Formula	Symmetry	Theory	Remark	Light transmittance τv (metal film, thickness 10 nm, DMFT) [%]	PM-phase bandgap Eg in the DMFT calculation of optical spectra [eV]	∫σ_DMFT(ω)dω/∫σ_band(ω)dω for ħω below 0.5 eV [%]	α_DMFT(λ = 5000 nm) [per μm]	5000 nm optical reflectivity within DMFT [%]	α_sol (flat surface, DMFT) [%]
Hf₂NbMn₈Al	#156	r2SCAN+DMFT at 600 K with a fixed double counting	-	16	0.0	87	28.2	84	35.2
MnCo₄Ga₅	#123	r2SCAN+DMFT at 600 K with a fixed double counting	-	35	0.0	75	26.9	84	47.7
DyTcFe	#74	r2SCAN+DMFT at 600 K with a fixed double counting	4f levels left out	19	0.0	97	33.8	87	33.5
Mn₁₃Ge₂	#2	r2SCAN+DMFT at 600 K with a fixed double counting	-	22	0.0	62	25.0	82	39.4
Fe₇Pt	#229	r2SCAN+DMFT at 600 K with a fixed double counting	-	19	0.0	60	37.2	88	29.3
MnRhAl2	P4/mmm	r2SCAN+DMFT at 600 K with a fixed double counting	-	27	0.0	57	24.8	82	45.1
CoV₂Se₄	#12	r2SCAN+DMFT at 600 K with no U on the anions and a fixed double counting	as a metal, which may be false	38	0.0	68	17.3	75	57.1
Fe₃CoAl₄	#123	r2SCAN+DMFT at 600 K with a fixed double counting	-	33	0.0	58	29.5	85	47.1
La₂Mn₂Si₂N	#12	r2SCAN+DMFT at 600 K with no U on the anions and a fixed double counting	-	31	0.0	97	19.0	77	49.8